PET-OMat-S (machine-learned potential) run on HfVNb₂N₄ (space group P2/m) finished: bulk modulus = 269 GPa
PET-MAD-S 1.6 (machine-learned potential) run on InY₃Al₂N₆ (space group P3m1) finished: bulk modulus = 136 GPa
MEAM (force field) run on Fe₄Co₃ (space group R3) finished: bulk modulus = 207 GPa
GGA-PBEsol run on InAlN₂ (space group P4/mmm) finished: bulk modulus = 212 GPa